Simulation summary

Formula  Symmetry  System  lab value  Method  Remark  Result
TiCrAlC  P-3m1  (10-10) surface, 5.1 Å film  -  PBE  doubtful  density of states within about 0.2 eV of the Fermi level 0.985 states/eV per atom
Tl$_{3}$AsS$_{3}$  R3m  Te$_{As}$ defect, substitution level 1/4  -  revPBE  doubtful: it includes the strain energy of another functional's geometry  substitution energy 1.48 eV
NaI$_{3}$O$_{8}$  P$\bar{4}$  -  -  PBE  -  formation energy -0.56 eV per atom
antifluorite dilithium selenide  -  (111) surface, film thickness 6.9 Å  -  PBEsol+D3(BJ)  -  ionization energy 4.44 eV
HfZr$_{2}$N$_{3}$  C2/m  (010) surface, film thickness 14.4 Å  -  optB88-vdW  -  density of states within about 0.2 eV of the Fermi level 0.367 states/eV per atom
NbV3O8  C2/m  W substituting for Nb, 1 in 4  -  PBEsol  -  density of states within about 0.4 eV of the Fermi level 0.519 states/eV per atom; spin polarisation near the Fermi level 76.75 %; net spin moment of the cell 16.82 μB; largest spin moment on one atom 1.073 μB
zinc-blende GaAs  F-43m  (110) surface, 16.3 Å film  electron affinity 4.07 eV (single crystal, (110) face, photoelectric threshold minus gap)  PBE  -  electron affinity 4.17 eV
B3 magnesium monoxide  -  (110) surface, film thickness 9.8 Å  -  PBE  -  mean distance to the nearest neighbour 1.946 Å; distance between the film's outermost nuclei 8.051 Å; shortest distance between two atoms 1.885 Å